First-principles data

Calculations on a (001)-oriented GdP5 surface (No. 11) (5.2 Å thick film) with DFT (PBEsol) (remark: doubtful: the cells may differ in a second way, such as a distortion that only some of them made, so their differences needn't come from the stated change) yield a magnetic moment per atom of 1.10 Bohr magnetons per atom.

Calculations on Hf2N2SnTiZn2 (No. 38) with DFT (PBEsol) yield a volume of 14.6 A^3/atom.

Calculations on Ti substituting for Y (site 1 of 3) in Y3Sc2In2N7 (R3m) (1 in 9) with hybrid DFT (HSE06) yield a theoretical largest energy gap near the Fermi level of 1.530 eV and a theoretical energy gap between occupied and unoccupied states of 0.000 eV.

Calculations on the (11-20) surface of Sc2AsTe (P63/mmc) (5.9 Å film) with DFT (PBEsol) yield a workfunction of 3.81 eV.

With hybrid DFT (HSE06), we obtain for a (10-10)-oriented Co2Sc surface (No. 194) (12.4 Å thick film) a magnetic moment per atom of 0.90 Bohr magnetons per atom.

With DFT (r2SCAN), we obtain for the (110) surface of FrK2As (Fm-3m) (5.9 Å film) an ionisation energy of 1.84 eV.

With DFT (r2SCAN), we obtain for Ag2GeSe8SiSn2 (No. 5) a density of electronic states g(E) within roughly 0.4 eV on either side of the Fermi level of 0.362 states/eV per atom and a maximum phonon frequency at Γ (simulation cell) of 415.9 cm⁻¹.

Calculations on BaLa2Ni2O8Sr (No. 38) with DFT (r2SCAN) yield a calculated density of 6.689 g cm⁻³, an average nearest-neighbor distance of 2.104 Å, an a of 5.479 Å, a b of 5.467 Å, a length of lattice vector c of 12.40 Å and an average bond length from Sr to its 9 closest atoms of 2.646 Å.

Calculations on CsKMg2Sb2 (P4mm) with DFT (r2SCAN) yield a volume of 35.1 A^3/atom.

Calculations on a (110)-oriented Al5CoIr4 surface (No. 123) (4.2 Å thick film) with DFT (PBEsol) yield a magnetic moment per atom of 0.12 Bohr magnetons per atom.

With TM, we obtain for the point defect Ru_Co in AlCoMn2 (No. 216) (1 of 8 replaced) (remark: doubtful: the moment doesn't fit the electron count, so bands are partly filled on this k-mesh) a cell spin magnetic moment of 59.47 Bohr magnetons and a largest local magnetic moment (spin contribution) of 3.341 Bohr magnetons.

Calculations on Mg substituting for Nb in GdNbO4 (C2/c) (1 in 4) with hybrid DFT (HSE06) yield a substitution energy of 9.13 eV.

Calculations on Al6As4PSb (No. 8) with DFT (PBEsol) yield a heat of formation of -0.38 eV/atom.

With hybrid DFT (HSE06), we obtain for TiAuZn2 (F-43m) a density of electronic states g(E) within roughly 0.2 eV on either side of the Fermi level of 0.380 states/eV per atom and an average Fermi velocity of 5.309 10⁵ m/s.

With HSE12, we obtain for the (010) surface of FeAuSb4 (P21/c) (12.8 Å film) a density of electronic states g(E) within roughly 0.2 eV on either side of the Fermi level of 0.244 states/eV per atom, a spin polarization near the Fermi level of 30.55 % and a largest local magnetic moment (spin contribution) of 2.683 Bohr magnetons.

Calculations on a neutral Ba vacancy in BaSrAl4 (F-43m) (24-atom cell) with vdW-DF2 yield a density of electronic states g(E) within roughly 0.4 eV on either side of the Fermi level of 0.577 states/eV per atom.

Calculations on the (100) surface of Sc2ZrAl5 (I4/mmm) (4.1 Å film) with mBEEF yield a workfunction of 3.93 eV.

Calculations on the point defect V_S⁰ (site 1 of 7) in Hf3S7SeZr (No. 6) (24-atom cell, chemical potentials of the pure elements) with r2SCAN+D3(BJ) yield a ΔE_f of 4.69 eV.

Calculations on a (11-20)-oriented As3GaIn3P surface (No. 156) (4.2 Å thick film) with PBEsol+D3(BJ) yield a theoretical VBM–CBM gap of 1.84 eV.

Calculations on the point defect P_Bi in indium monobismuthide (No. 129) (1 of 16 replaced) with DFT (r2SCAN) (remark: doubtful: it relaxed to a cell whose proportions differ from the given one's by over 8%) yield a density of electronic states g(E) within roughly 0.4 eV on either side of the Fermi level of 0.298 states/eV per atom.

Calculations on the (11-20) surface of BaCuBi (P-6m2) (11.6 Å film) with hybrid DFT (HSE06) yield an EA of 2.99 eV.

Calculations on a (010)-oriented RbS2Sb surface (No. 2) (9.2 Å thick film) with DFT (PBEsol) yield an EA of 3.20 eV.

With DFT (r2SCAN), we obtain for the point defect Mg_Ni⁰ (site 4 of 4) in MgNi8Zr3 (No. 8) (36-atom cell, chemical potentials of the pure elements) a ΔE_f of 1.32 eV.

With DFT (r2SCAN), we obtain for a (010)-oriented Cu5Rh surface (No. 12) (7.3 Å thick film) a γ_surf of 1.88 J/m².